Calculated properties

| Compound | Space group | Theory | Result |
|---|---|---|---|
| ilmenite-type zinc metagermanate | - | r2SCAN | mean Zn Bader volume 9.0 Å3; mean Ge Bader volume 6.1 Å3; mean O Bader volume 11.4 Å3 |
| Al<sub>2</sub>AgSc<sub>6</sub> | P4<sub>2</sub>/mnm | r2SCAN | mean Sc Bader volume 15.6 Å3; mean Ag Bader volume 28.6 Å3; mean Al Bader volume 35.3 Å3 |
| Cu<sub>2</sub>Ti<sub>3</sub>Zr<sub>2</sub> | R3m | r2SCAN | mean Zr Bader volume 17.2 Å3; mean Ti Bader volume 15.6 Å3; mean Cu Bader volume 20.1 Å3 |
| Nb<sub>9</sub>HfBa<sub>4</sub>O<sub>18</sub> | P4/mmm | r2SCAN | mean Ba Bader volume 21.9 Å3; mean Hf Bader volume 9.8 Å3; mean Nb Bader volume 12.2 Å3; mean O Bader volume 12.4 Å3 |
| Sr(OH)2·H2O | Pmc21 | r2SCAN+rVV10 | mean Sr Bader volume 16.6 Å3; mean O Bader volume 16.2 Å3; mean H Bader volume 2.0 Å3 |
| C<sub>10</sub>H<sub>9</sub>ClN<sub>4</sub>OS | P-1 | r2SCAN+rVV10 | mean C Bader volume 9.2 Å3; mean H Bader volume 5.1 Å3; mean O Bader volume 17.4 Å3; mean N Bader volume 12.8 Å3; mean S Bader volume 31.6 Å3; mean Cl Bader volume 29.2 Å3 |
| Rh<sub>2</sub>Ni<sub>3</sub>La | Cmmm | r2SCAN | mean La Bader volume 19.4 Å3; mean Ni Bader volume 12.3 Å3; mean Rh Bader volume 17.6 Å3 |
| Ni<sub>4</sub>SrSb<sub>12</sub> | Im-3 | r2SCAN | mean Sr Bader volume 19.4 Å3; mean Ni Bader volume 14.2 Å3; mean Sb Bader volume 27.1 Å3 |
| GdSrNa<sub>2</sub>F<sub>8</sub> | I-4m2 | r2SCAN | mean Na Bader volume 8.3 Å3; mean Sr Bader volume 15.9 Å3; mean Gd Bader volume 13.5 Å3; mean F Bader volume 15.4 Å3 |
| SnUS<sub>4</sub> | C2/m | r2SCAN+rVV10 | mean U Bader volume 17.9 Å3; mean Sn Bader volume 21.6 Å3; mean S Bader volume 29.1 Å3 |
| Rb<sub>6</sub>AtCl<sub>5</sub> | C2/m | r2SCAN+rVV10 | mean Rb Bader volume 29.4 Å3; mean At Bader volume 63.2 Å3; mean Cl Bader volume 41.2 Å3 |
| Mo<sub>5</sub>W<sub>4</sub>Nb | P4/mmm | r2SCAN | mean Nb Bader volume 14.6 Å3; mean W Bader volume 16.7 Å3; mean Mo Bader volume 15.6 Å3 |